First-principles data

- Al$_{6}$Ag$_{5}$(100) surface (C2/m, #12), 9.3 Å thick film: HSE06 hybrid DFT work function 4.1 eV
- Mo2SiGe3 (Cm): DFT (PBEsol) (remark: without LO-TO splitting) highest zone-center phonon frequency 347 cm⁻¹